DFT results

* monoclinic La4SnAsS2 in No. 10: HISS density of states within about 0.4 eV of the Fermi energy 0.249 states/eV per atom
* YbPdBi in F-43m, (110) surface, 11.7 Å film: DFT-PBEsol surface formation energy 0.96 J/m2